{"compound": "UAu2Al2(110) surface", "space_group": "Cmme, No. 67", "system": "film 4.3 angstroms in thickness", "method": "r²SCAN", "remark": "not the ground state; doubtful: it includes the strain energy of another functional's geometry", "γ_surf [J/m²]": 1.30}
{"compound": "PuSbTe(100) surface", "space_group": "P4/nmm, No. 129", "system": "film 10.7 angstroms in thickness", "method": "PET-OMat-S (machine-learned potential)", "γ_surf [J/m²]": 0.76}
{"compound": "InGa3N2Sb2(11-20) surface", "space_group": "R3m, No. 160", "system": "film 9.5 angstroms in thickness", "method": "r²SCAN", "γ_surf [J/m²]": -0.08}
{"compound": "MgCd4Se5(100) surface", "space_group": "I-4, No. 82", "system": "film 19.1 angstroms in thickness", "method": "HSE06", "γ_surf [J/m²]": 0.64}